| crystal | case | functional | O–Ga separation averaged over 3 neighbours of the defect's oxygen atom (64-site supercell, single-k-point sampling) [angstrom] |
|---|---|---|---|
| 3C-GaP | O–vacancy defect pair (O_P–V_Ga), charge state 0, C_3v symmetry | RPBE at r2SCAN's lattice | 2.011 |